DFT results

ordered In0.125Al0.875N (Cm), bismuth at the indium position, alloy with an ordered atomic arrangement
functional: DD-RSH-CAM
distance from the Bi atom to its nearest neighbour, N (charge -1): 2.20 Å
displacement of the Bi atom from the lattice site (charge -1): 0.27 Å

N at the Σ5 (310)[001] symmetric tilt grain boundary in fcc Rh, interstitial solute, areal density 1.09 nm⁻²
functional: r2SCAN + Landauer transport
remark: this method missed its lab check on pure metals' clean boundaries; may not be converged
specific resistance added to the clean boundary's: 0.008 fΩ m²
specific resistance: 0.533 fΩ m²
mean electron reflection probability: 55.7 %
Landauer conductance per area: 1.046 ×10¹⁵ S/m²

bare Mo(110), inhibitor layer of butylphosphonic acid (bound by BuPO3H2 → PC4H10O3* + ½ H2), 1.54 nm² cell
functional: rev-vdW-DF2//r2SCAN+rVV10
remark: r2SCAN+rVV10 missed its lab check on layers' densities and losses
reaction energy per added molecule (from 3.9 to 4.6 per nm²): -2.86 eV
reaction energy per added molecule (from 4.6 to 5.2 per nm²): -1.71 eV

Ge atom inserted into amorphous TiN, seeded in the largest open-volume sites and relaxed, site-averaged
functional: DFT (r2SCAN)
remark: a learned potential made the glass
Bader charge of Ge (at the easiest hop's saddle): -0.57 e
Bader volume of Ge (at the easiest hop's saddle): 19.4 Å³
magnetic moment of Ge (at the easiest hop's saddle): 0.0 μB
distance from Ge to its nearest atom (at the easiest hop's saddle): 2.08 Å

a-In–Ga–Zn–O with cation ratio In:Ga:Zn = 1:1:4, 12 Ga atoms, defect-free, melt-quenched sample 3
functional: DFT (r2SCAN)
remark: not checked against measurements; a learned potential made the glass
standard deviation over atoms of the initial-state Ga 1s shift: 0.14 eV
lowest initial-state Ga 1s binding-energy shift (relative to their mean): -0.33 eV
highest initial-state Ga 1s binding-energy shift (relative to their mean): 0.28 eV

one added water molecule (whole or as two hydroxyls) in amorphous In-Ga oxide (In:Ga = 2:1), at a site beside a void where it rests at charge 0 as a whole molecule, with O bonded to In at 2.39 Å
functional: HISS
remark: a learned potential made the glass; not checked against measurements, and a related check on crystals missed; one site in one model
energy as two hydroxyls less that as the whole molecule: 0.01 eV

MoOCl2(ads) → MoOCl(ads) + Cl(ads) on Si-terminated Mo3Si(110)
functional: RPBE//rev-vdW-DF2
remark: this method puts whole depositions too far uphill
reaction energy (each species adsorbed separately): -0.20 eV

TiN (titanium nitride) (Fm-3m), decohesion between adjacent (311) planes, cleaved between atomic layers 0.64 Å apart, one surface N-terminated and the other Ti-terminated
functional: DFT (r2SCAN)
density of broken bonds: 33.7 per nm²
longitudinal elastic stiffness along the plane's normal: 588 GPa